## unpassivated monoclinic ZrO$_{2}$(-111) surface, reaction Hf(NMe2)4 → Hf(NMe2)3* + NMe2* (dissociative adsorption), 1.33 nm² slab cell
r²SCAN+rVV10 results
formed Hf-O bond length in the final state (FS): 1.91 angstrom
formed N-Zr bond length in the final state (FS): 2.11 angstrom